PdTa2Ge2 [C2/m, no. 12] (in the NiTa2Ge2 lattice) was studied in DFT (PBEsol), where its DOS within ~0.2 eV of E_F equals 0.280 states/eV per atom.
Within BEEF-vdW, Ge2S3H2 [R-3, no. 148] (ε_biax = -0.75% in the (0001) plane) is found to have a computed band gap E_g of 2.56 eV.
TiTa2Mo5 [I4/mmm, no. 139] (-1.6% uniaxial strain parallel to [110]) was studied in r2SCAN meta-GGA, where its V/N equals 16.1 Å3/atom.
TiWN [P4/nmm, no. 129] was studied in HSE03, where its computed band gap E_g equals 0.00 eV.